{"compound": "Sc2Se2Te", "space_group": "Immm", "method": "PBEsol", "remark": "doubtful", "static dielectric constant": 24.4}
{"compound": "Pd2Ta", "space_group": "Immm", "system": "-2.25% (100) biaxial strain", "method": "PBEsol", "min. optical phonon freq. at Γ (imag. as negative) [cm^-1]": 125.7}
{"compound": "Ir6Zn3ZrAl2", "space_group": "Immm", "system": "-1.5% biaxial strain in the (100) plane", "method": "BLYP", "mean density of states in a window of roughly ±0.4 eV centred on E_F [states/eV per atom]": 0.236}
{"compound": "W3Mo", "space_group": "Immm", "system": "-1% (010) biaxial strain", "method": "HSE06", "V/N [Å³ per atom]": 15.5}
{"compound": "Al4PAsSb2", "space_group": "Amm2", "method": "TM", "electron band mass [m_0]": 0.22}
{"compound": "Zr4Ti", "space_group": "R-3m", "method": "r2SCAN", "mean density of states in a window of roughly ±0.2 eV centred on E_F [states/eV per atom]": 1.856, "ħω_p (directional average) [eV]": 4.677, "basal-plane Drude plasma energy ħω_p [eV]": 4.800, "intraband plasma energy for polarisation parallel to the c axis [eV]": 4.422, "mean ρ_0 × λ over crystal directions [10⁻¹⁶ Ω m²]": 7.464, "resistivity–mean free path product in the basal plane [10⁻¹⁶ Ω m²]": 7.036}
{"compound": "AlPd3", "space_group": "P63/mmc", "method": "r2SCAN", "heat of formation [eV per atom]": -0.62}
{"compound": "SnHf2S3Se3", "space_group": "P3m1", "system": "-1.5% (0001) biaxial strain", "method": "BEEF-vdW", "energy difference ΔE with respect to the unstrained lattice [meV/atom]": 5.079, "half-trace of the in-plane stress tensor (compression negative) [GPa]": -2.067}
{"compound": "alpha-ZrBaP2O8", "space_group": "C2/m", "method": "r2SCAN+D3(BJ)", "remark": "without LO-TO splitting", "ω_max(Γ) [cm^-1]": 1195}
{"compound": "Au3SF2", "space_group": "Immm", "method": "vdW-DF2", "V/N [Å³ per atom]": 19.0}
{"compound": "Ni2Sc2Si", "space_group": "Immm", "system": "-2.25% biaxial (001) strain at constant perpendicular cell length", "method": "HSE06", "computed band gap E_g [eV]": 0.00}
{"compound": "Pb3Si5", "space_group": "Pmm2", "method": "r2SCAN", "volumetric mass density [g/cm³]": 5.913, "mean distance to the closest neighbouring atom [Å]": 2.487, "a [Å]": 4.006, "lattice parameter b [Å]": 8.548, "c-axis length [Å]": 6.249, "average distance between Si and its 4 nearest neighbours [Å]": 2.500}